First-principles data

Calculations on CrCa2O4Cl (Pbcm) with r²SCAN+U yield an energy above hull of 0.0 meV/atom and a density of 3.17 g/cm³.
Calculations on RhNi7Mg3Y (R3m) with r²SCAN yield a states at the Fermi level per eV per atom of its element (Y 4d) of 0.66, a states at the Fermi level per eV per atom of its element (Ni 3d) of 1.03 and a states at the Fermi level per eV per atom of its element (Rh 4d) of 0.91.
Calculations on TmPb2SbO6 (C2/m) with r²SCAN yield a formation energy of -2.10 eV per atom.
With r²SCAN, we obtain for RbS2AtO8 (C2/m) a quadrupole coupling size (S) of 9.10 MHz, a highest NQR line (S) of 4.69 MHz, a field gradient Vzz (At) of -489 ×10²¹ V/m² and a field gradient's asymmetry (At) of 0.06.
Calculations on Ni4Ti2ZrAs4 (Pm) with r²SCAN yield a shear modulus of 69.0 GPa, a Young's modulus of 179 GPa, a Poisson ratio of 0.30, a density of 7.21 g/cm³, a hydrostatic bulk modulus of 148 GPa and a universal anisotropy index of 0.10.
With r²SCAN, we obtain for BiSn2Au6 (C2/c) a plasma frequency of 3.92 eV, a rms Fermi velocity of 6.00 ×10⁵ m/s, a resistivity times mean free path of 20.6 ×10⁻¹⁶ Ω m², a lowest plasma frequency of 3.68 eV, a highest plasma frequency of 4.27 eV and a resistivity times mean free path along best axis of 18.1 ×10⁻¹⁶ Ω m².
Calculations on AuWNb2 (Cmmm) with r²SCAN yield a reflectance (450 nm) of 56 %, a reflectance (550 nm) of 61 %, a reflectance (633 nm) of 62 % and a reflectance (650 nm) of 63 %.
Calculations on Pb2IrF8 (C2/m) with r²SCAN yield a volume of 16.3 Å³ per atom.
Calculations on BaP8 (P-1) with r²SCAN yield a hole mass (at 38° from the normal to the ab plane) of 0.50 m_e, a hole mass (at 24° from a) of 1.0 m_e and a hole mass (at 31° from the normal to the ac plane) of 2.5 m_e.
With r²SCAN, we obtain for Ga3Pt4TaY2 (P-4m2) a formation energy of -0.96 eV per atom.
With r²SCAN, we obtain for NiUP2 (I4/mmm) a volume of 16.2 Å³ per atom.
Calculations on AgTi4Si4 (C2/m) with r²SCAN yield a colour CIELAB (L*) of 75, a colour CIELAB (a*) of 1, a colour CIELAB (b*) of 6 and a colour CIELAB (C*) of 6.
With r²SCAN+rVV10, we obtain for HgPF6Cl (C2) a hole mass (normal to the ab plane) of 1.8 m_e and a hole mass (along a) of 11 m_e.
With r²SCAN, we obtain for barite-type RaSO4 an energy above hull of 0.0 meV/atom, a cohesive energy of 5.05 eV/atom, a density of 5.74 g/cm³ and a formation energy with spin-orbit coupling of -2.412 eV/atom. When RaSO4 (Pnma) is measured, the density is 5.77 g/cm³ and the formation enthalpy is -1473 kJ/mol (orthorhombic, 298 K).
Calculations on Zr2Rb3P5S18 (Cc) with r²SCAN+rVV10 yield a nearest neighbours (P–S) of 1.96 Å, a nearest neighbours (Zr–S) of 2.57 Å and a nearest neighbours (Rb–S) of 3.39 Å.
Calculations on Ga2Zn3Au8 (Cmmm) with r²SCAN yield an electrons per atom (filled shells, Au 5d) of 9.7, a band centre from the Fermi level (filled shells, Au 5d) of -4.74 eV, an electrons per atom (filled shells, Zn 3d) of 10, a band centre from the Fermi level (filled shells, Zn 3d) of -7.79 eV, an electrons per atom (filled shells, Ga 4s) of 1.4 and a band centre from the Fermi level (filled shells, Ga 4s) of -7.10 eV.
With r²SCAN+rVV10 shifted to the HSE06 gap, we obtain for MgN2H6I2 (C2/m) an onset of direct absorption at 1 per μm of 4.94 eV, a theoretical onset above band gap of 0.17 eV, an onset of direct absorption at 10 per μm of 5.83 eV, a direct absorption at 589 nm of 0.00 per μm and an efficiency of an ideal solar cell 0.5 μm thick by direct absorption of 0.0 %.
Calculations on Ta4WMn5 (P4/mmm) with r²SCAN yield an interband ε2 (0.5 eV) of 19, an interband ε2 (0.75 eV) of 12, an interband ε2 (1 eV) of 17, an interband ε2 (1.25 eV) of 23, an interband ε2 (1.5 eV) of 28 and an interband ε2 (2 eV) of 38.
With r²SCAN+rVV10, we obtain for NH4(H2O2)F (Pnma) an electron effective mass of 1.90 electron masses.
Calculations on TlAgPb2Cl6 (R3) with r²SCAN+rVV10 shifted to the HSE06 gap yield a refractive index at 589 nm (across c) of 2.11 and a refractive index at 589 nm (along c) of 2.07.
Calculations on MgAg2Cl5 (C2/m) with r²SCAN+rVV10 yield a states at the Fermi level of 0.33 per eV per atom.
Calculations on ZrTiAs2 (P63mc) with r²SCAN yield a resistivity times mean free path along worst axis of 36.3 ×10⁻¹⁶ Ω m².
Calculations on Cs2RbMgH5 (Immm) with r²SCAN yield a nearest neighbours (Mg–H) of 2.03 Å, a nearest neighbours (Cs–H) of 2.94 Å and a nearest neighbours (Rb–H) of 3.12 Å.
With r²SCAN+rVV10, we obtain for AgSr2P (R-3m) an electron effective mass of 0.29 electron masses.
Calculations on CuSr2F6 (Cmce) with r²SCAN yield a mean Bader basin volume (Sr) of 16.2 Å³, a mean Bader basin volume (Cu) of 11.1 Å³ and a mean Bader basin volume (F) of 15.0 Å³.
With r²SCAN, we obtain for Hf2P2O12S (Cc) a field gradient Vzz (S) of -1.04 ×10²¹ V/m², a field gradient's asymmetry (S) of 0.77, a quadrupole coupling size (S) of 1.75 MHz and a highest NQR line (S) of 0.959 MHz.
With r²SCAN, we obtain for Nb5Si4 (P6_3/mcm) an absorption of a small sphere in water (400 to 700 nm) of 15 μm²/μm³ and an absorption of a small sphere in water (700 to 1350 nm) of 4.5 μm²/μm³.
Calculations on InSm2Ge2 (P4/mbm) with r²SCAN yield a mean Bader basin volume (Sm) of 20.2 Å³, a mean Bader basin volume (In) of 27.9 Å³ and a mean Bader basin volume (Ge) of 25.5 Å³.
With r²SCAN+U, we obtain for Ti5Ca3O12 (C2/c) an elastic constant (C11) of 216 GPa, an elastic constant (C12) of 74.6 GPa, an elastic constant (C13) of 77.4 GPa, an elastic constant (C22) of 202 GPa, an elastic constant (C23) of 93.4 GPa and an elastic constant (C33) of 198 GPa.
Calculations on V3Sr2O8 (C2/m) with r²SCAN+U yield a mean Bader basin volume (Sr) of 17.3 Å³, a mean Bader basin volume (V) of 7.2 Å³ and a mean Bader basin volume (O) of 14.2 Å³.
With r²SCAN, we obtain for Zn5Pt4Y2 (Fmmm) a plasma frequency of 3.15 eV, a rms Fermi velocity of 4.42 ×10⁵ m/s, a resistivity times mean free path of 25.1 ×10⁻¹⁶ Ω m², a lowest plasma frequency of 2.21 eV, a highest plasma frequency of 4.22 eV and a resistivity times mean free path along best axis of 16.0 ×10⁻¹⁶ Ω m².
Calculations on Bi2PtCa (P4/nmm) with r²SCAN+rVV10 yield a mean Bader basin volume (Ca) of 14.1 Å³, a mean Bader basin volume (Pt) of 24.5 Å³ and a mean Bader basin volume (Bi) of 32.1 Å³.